HgMg7S6Se2 in P3m1 was studied in GGA-PBEsol, where its electron band mass equals 0.25 m_e.
Within BLYP, Y3SiN in Cmcm is found to have a density of states N(E) averaged over approximately EF ± 0.2 eV of 0.919 states/eV per atom.
Within MACE-MPA-0 (machine-learned potential), zirconium monosulfide (ZrS) in P4/nmm (+2% strain applied along the [100] axis) is found to have a strain-induced change in total energy of 2.886 meV/atom and a σ (uniaxial, tension positive) of 2.528 GPa.
Ga4Co5Mn in P4/mmm was studied in r²SCAN (remark: doubtful: the cell isn't fully relaxed), where its net magnetization equals 0.48 Bohr magnetons per atom.
ordered Zr0.5Ti0.5NiSi in P-4m2 (at the lattice parameters of ZrTiPt2Si2) was studied in DD-RSH-CAM, where its calculated min. direct gap equals 0.384 eV.
Ir5MoV4 in P4/mmm was studied in GGA-PBEsol, where its density of states N(E) averaged over approximately EF ± 0.2 eV equals 1.007 states/eV per atom.
ordered SrZn2Sn0.25Ge0.25Si1.5 in I-42m (under an applied pressure of 7.5 GPa) was studied in MS-B86bl, where its density of states N(E) averaged over approximately EF ± 0.4 eV equals 0.163 states/eV per atom.
Al6Ga2Fe in P-62m (120° spin-spiral state) was studied in GGA-PBEsol, where its cell length a equals 6.997 Å, its c-axis length equals 3.268 Å, its mass per unit volume equals 4.281 g/cm3 and its mean NN distance equals 2.512 Å.